Computed values

TbRuB2 [Pnma] | r2SCAN meta-GGA | mean imaginary part of the interband dielectric function from 800 to 2500 nm 23
CuTiGe2 [P4/nmm] | r2SCAN meta-GGA | mean imaginary part of the interband dielectric function from 800 to 2500 nm 31